Simulation summary

Task: estimate the LDA+SOC result for Ti5Fe4Ir (space group P4/mmm).
Answer: density of states within about 0.2 eV of the Fermi energy 0.727 states/eV per atom, maximum spin magnetic moment on a single atom 0.397 μB and max. abs. orbital moment on a single atom 0.009 μB

Q: What does hybrid DFT (HSE06) give for cubic Laves phase Ir2Sc (at the lattice parameters of UIr2)?
A: The density of states within about 0.2 eV of the Fermi energy is 0.484 states/eV per atom.

Task: estimate the DFT (r2SCAN) result for Cu5Ag2Al (space group No. 12).
Answer: density of states within about 0.2 eV of the Fermi energy 0.291 states/eV per atom

Q: What does DFT (PBEsol) give for CoPd4Ni2Cu (space group P4mm)?
A: The density of states within about 0.2 eV of the Fermi energy is 1.213 states/eV per atom, the degree of spin polarisation around EF is -67.75 % and the maximum spin magnetic moment on a single atom is 1.984 μB.

Task: estimate the MS0 result for Al3Cu3Ag2Ni2 (space group No. 8) (at 12 GPa).
Answer: density of states within about 0.2 eV of the Fermi energy 0.355 states/eV per atom

Task: estimate the hybrid DFT (HSE06) result for AsSb2S4 (space group R-3m).
Answer: density of states within about 0.2 eV of the Fermi energy 0.311 states/eV per atom

Task: estimate the DFT (PBEsol) result for Al2In3N3Sb2 (space group No. 44).
Answer: density of states within about 0.2 eV of the Fermi energy 0.209 states/eV per atom

Task: estimate the DFT (LDA) result for Cu6Rh (space group No. 166).
Answer: density of states within about 0.2 eV of the Fermi energy 0.361 states/eV per atom

Task: estimate the DFT (r2SCAN) result for MoNbS4 (space group No. 160) ([11-20]–[1-100] shear strain: +4.5%).
Answer: density of states within about 0.2 eV of the Fermi energy 0.432 states/eV per atom

Q: What does DFT (PBEsol) give for Bi2AuAgSr2 (space group No. 115) (+2% strain applied along the [100] axis)?
A: The density of states within about 0.2 eV of the Fermi energy is 0.097 states/eV per atom, the strain energy Es is 1.855 meV per atom and the uniaxial stress (tension positive) is 0.995 GPa.

Q: What does M11-L give for L12 AgPt3 (space group No. 221) (remark: doubtful: the k-mesh, or the interpolation on it, may be too coarse)?
A: The density of states within about 0.2 eV of the Fermi energy is 0.819 states/eV per atom.

Q: What does DFT (r2SCAN) give for Zn3Ni2Nb2 (space group No. 12) (+2% strain applied along the [010] axis)?
A: The density of states within about 0.2 eV of the Fermi energy is 0.614 states/eV per atom, the strain energy Es is 2.255 meV per atom and the uniaxial stress (tension positive) is 2.750 GPa.

Q: What does DFT (r2SCAN) give for CoSc5 (space group No. 12)?
A: The density of states within about 0.2 eV of the Fermi energy is 1.206 states/eV per atom.

Task: estimate the vdW-DF-cx result for CdRhSr2N (space group No. 123).
Answer: density of states within about 0.2 eV of the Fermi energy 0.398 states/eV per atom

Task: estimate the DFT (PBEsol) result for A15 IrV3 ([110]–[001] shear strain: +3%) (remark: doubtful).
Answer: density of states within about 0.2 eV of the Fermi energy 0.725 states/eV per atom

Q: What does DFT (PBEsol) give for WCu4 (space group R-3m)?
A: The density of states within about 0.2 eV of the Fermi energy is 0.439 states/eV per atom, the Hill-averaged shear modulus GH is 27.85 GPa, the E_Hill is 79.60 GPa, the elastic stiffness c11 is 250.0 GPa, the elastic stiffness c12 is 215.1 GPa and the elastic stiffness c13 is 112.1 GPa.

Q: What does WC+SOC give for Ga2In3P5 (space group No. 123)?
A: The density of states within about 0.2 eV of the Fermi energy is 0.357 states/eV per atom.

Task: estimate the hybrid DFT (HSE06) result for NiPdSi (space group No. 129).
Answer: density of states within about 0.2 eV of the Fermi energy 0.109 states/eV per atom, Hill-averaged shear modulus GH 81.39 GPa, E_Hill 215.4 GPa, elastic stiffness c11 257.6 GPa, elastic stiffness c12 178.4 GPa and elastic stiffness c13 150.5 GPa

Q: What does DFT (LDA) give for Ga4Cu2VZr (space group No. 99) (+3% strain applied along the [100] axis)?
A: The density of states within about 0.2 eV of the Fermi energy is 0.561 states/eV per atom.

Task: estimate the DFT (PBEsol) result for ScPdCu3Ni (space group R3m) (+1.5% biaxial strain in the (0001) plane).
Answer: density of states within about 0.2 eV of the Fermi energy 0.467 states/eV per atom, strain energy Es 4.772 meV per atom and average in-plane stress (tensile positive) 3.857 GPa

Task: estimate the DFT (r2SCAN) result for Sn2Ag5Cu (space group No. 6) (-1.5% strain applied along the [001] axis).
Answer: density of states within about 0.2 eV of the Fermi energy 0.257 states/eV per atom

Task: estimate the hybrid DFT (HSE06) result for VIr4Ni3 (space group I4/mmm).
Answer: density of states within about 0.2 eV of the Fermi energy 0.616 states/eV per atom, Hill-averaged shear modulus GH 158.6 GPa, E_Hill 406.2 GPa, elastic stiffness c11 502.1 GPa, elastic stiffness c12 197.7 GPa and elastic stiffness c13 247.2 GPa

Q: What does DFT (PBEsol) give for Pb2Ge3 (space group No. 160) (at the lattice parameters of Sn2Ge3)?
A: The density of states within about 0.2 eV of the Fermi energy is 0.143 states/eV per atom.

Task: estimate the DFT (PBEsol) result for Sr2FeNbO6 (space group C2/m) (remark: not the ground state).
Answer: density of states within about 0.2 eV of the Fermi energy 0.173 states/eV per atom, degree of spin polarisation around EF 16.52 % and maximum spin magnetic moment on a single atom 3.840 μB

Q: What does optB88-vdW give for Cu (space group Im-3m)?
A: The density of states within about 0.2 eV of the Fermi energy is 0.301 states/eV per atom, the Fermi-surface average of vF is 11.28 10⁵ m/s and the ΔE vs. FCC is 29.20 meV per atom.

Q: What does DFT (r2SCAN) give for MnAg2BaS4 (space group No. 23) ([001]–[100] shear strain: +2.25%)?
A: The density of states within about 0.2 eV of the Fermi energy is 0.352 states/eV per atom, the degree of spin polarisation around EF is 77.90 % and the maximum spin magnetic moment on a single atom is 3.268 μB.

Task: estimate the r2SCAN+rVV10 result for Nb5CoZn4 (space group P4/mmm) (on the lattice of Hf5CoZn4).
Answer: density of states within about 0.2 eV of the Fermi energy 0.809 states/eV per atom, degree of spin polarisation around EF 3.65 % and maximum spin magnetic moment on a single atom 1.876 μB

Q: What does DFT (PBEsol) give for DyCd3 (space group No. 225) (remark: not the ground state; doubtful: the cells may be in different spin or electronic states, so their differences needn't come from the stated change)?
A: The density of states within about 0.2 eV of the Fermi energy is 2.304 states/eV per atom, the Fermi-surface average of vF is 1.174 10⁵ m/s and the degree of spin polarisation around EF is -90.20 %.

Task: estimate the DFT (r2SCAN) result for GeSn8C (space group No. 8).
Answer: density of states within about 0.2 eV of the Fermi energy 0.095 states/eV per atom

Task: estimate the vdW-DF2 result for TiV5 (space group P-3m1).
Answer: density of states within about 0.2 eV of the Fermi energy 1.772 states/eV per atom

Task: estimate the DFT (PBEsol) result for CeSeF (space group P63/mmc) (remark: doubtful).
Answer: density of states within about 0.2 eV of the Fermi energy 3.732 states/eV per atom

Task: estimate the HISS result for CdCr2C (space group No. 160) (at the lattice parameters of Cr2AlC).
Answer: density of states within about 0.2 eV of the Fermi energy 0.629 states/eV per atom and Fermi-surface average of vF 2.822 10⁵ m/s